LDA gives the (001) surface of Al4SiO8 [C2/m] (22.1 Å film) a calculated direct band gap of 2.536 eV. When bulk Al4SiO8 (mullite, Pbam) is measured, the band gap is 7.7 eV (single crystal, electron energy loss).